ordered Sn0.5Ge0.5O2 (space group Cmmm, #65), +1.5% uniaxial strain along [100] by rigid-ion Morse (force field) → frequency of the lowest Γ-point optical mode (negative values denote imaginary frequencies) 175.3 cm⁻¹
Sc2InAlN4 (space group P2/m, #10) by PBE → incompressibility 197 GPa
LaY2ScO6 (space group R3, #146), +2% uniaxial strain along [11-20] by PBE → lattice parameter c 14.71 angstrom, ρ 5.220 g/cm3, average nearest-neighbour interatomic distance 2.193 angstrom, shortest O–neighbor distance in the first coordination shell 2.109 angstrom, longest center-to-vertex distance in the O coordination polyhedron 2.651 angstrom, average strain perpendicular to the loading direction -0.677 %
TaReMo2P4 (space group Pmm2, #25) by PBE → E_f -0.61 eV/atom